DD-PBE0 on HSE06 geometries gives an indium dopant on a silicon site in 4H-SiC (4H polytype, charge 0, spin 1/2, on the hexagonal site of Si, about C1 symmetry, nucleus: Si with 4 C at 1.85 to 1.89 Å, 1.85 Å from the atom with the most spin) (remark: the isotropic part lacks core polarization) an isotropic hyperfine interaction with the ²⁹Si nucleus of 16.3 MHz and an axial spin-dipolar term b of the ²⁹Si A-tensor (A∥ = a_iso + 2b) of 0.22 MHz.
DD-PBE0 on HSE06 geometries predicts that Au on Si's site next to interstitial O in diamond cubic Si (Fd-3m) (charge 0, spin 1/2, about Cs symmetry, nucleus: Si with 3 Si at 2.33 to 2.36 Å and 1 Au at 2.42 Å, with the most spin, mean of 2 alike) (remark: the isotropic part lacks core polarization) has an isotropic hyperfine interaction with the ²⁹Si nucleus of -73.4 MHz and an axial spin-dipolar term b of the ²⁹Si A-tensor (A∥ = a_iso + 2b) of -20.7 MHz.
HSE gives an iron interstitial in β-Si3N4 (charge +1, spin 3/2, about S6 symmetry, nucleus: Si with 4 N at 1.72 to 1.75 Å, 2.8 Å from the atom with the most spin, mean of 6 alike) (remark: the isotropic part lacks core polarization) an isotropic hyperfine interaction with the ²⁹Si nucleus of -0.17 MHz and an axial spin-dipolar term b of the ²⁹Si A-tensor (A∥ = a_iso + 2b) of -0.56 MHz.
PBEsol on HSE06 geometries gives a pair made of a phosphorus dopant on a silicon site and a hydrogen interstitial in N2 O1 Si2 (#36) (charge -1, spin 1/2, about C1 symmetry, nucleus: Si with 3 N at 1.64 to 1.75 Å and 1 O at 1.65 Å, 4.1 Å from the atom with the most spin) (remark: this charge is never the stable one; the isotropic part lacks core polarization) an isotropic hyperfine interaction with the ²⁹Si nucleus of -9.51 MHz and an axial spin-dipolar term b of the ²⁹Si A-tensor (A∥ = a_iso + 2b) of -1.25 MHz.
HSE gives a technetium dopant on a silicon site in quartz (SiO2) (#154) (charge +2, spin 1/2, about C2 symmetry, nucleus: Si with 4 O at 1.60 to 1.64 Å, 4.39 Å from the atom with the most spin, mean of 2 alike) (remark: the isotropic part lacks core polarization) an isotropic hyperfine interaction with the ²⁹Si nucleus of -0.19 MHz and an axial spin-dipolar term b of the ²⁹Si A-tensor (A∥ = a_iso + 2b) of -0.18 MHz.
DD-PBE0 on HSE06 geometries predicts that a pair made of a nitrogen dopant on an oxygen site and a hydrogen interstitial in zircon-type HfSiO4 (charge +1, spin 1/2, about C1 symmetry, nucleus: Si with 3 O at 1.60 to 1.61 Å and 1 N at 1.75 Å, 1.75 Å from the atom with the most spin) (remark: this charge is never the stable one; the isotropic part lacks core polarization) has an isotropic hyperfine interaction with the ²⁹Si nucleus of 28.8 MHz and an axial spin-dipolar term b of the ²⁹Si A-tensor (A∥ = a_iso + 2b) of -0.32 MHz.